DFT results

When O-deficient site (V_O) with added S close to the a-HfO$_2$/a-SiO$_2$ interface (at a depth of 0.3 Å in amorphous HfO$_2$ from interface 1) is calculated with HISS (remark: one site in one model; a metastable level in HSE06; includes a wider rearrangement of the stack; the same calculation in HSE06 missed its lab check), the (+2/+1) charge transition level above the VBM of amorphous HfO$_2$ is 2.86 eV.
When an O vacancy near the interface of amorphous HfO2 on amorphous Al2O3 (3.0 Å into the amorphous HfO2 from interface 1, at a site bonded to 3 Hf) is calculated with TASK (remark: one site in one model; a metastable level in HSE06; not converged with the cell's size; a lower structure may be missing; the same calculation in HSE06 missed its lab check), the (+2/+1) charge transition level above the VBM of amorphous HfO$_2$ is 3.71 eV.